Computed values

With the study of a defect (r2SCAN, against HSE06's band edges, with one trapped carrier's self-interaction removed), we obtain for N on O's site in delafossite CuScO2 (R-3m) a formation energy of the defect with the Fermi level at mid-gap, under growth conditions that favour it of 3.24 eV.
With r²SCAN, we obtain for the (11-20) face of hexagonal YInO3 (P6_3cm) a surface energy γ of 1.03 J m⁻².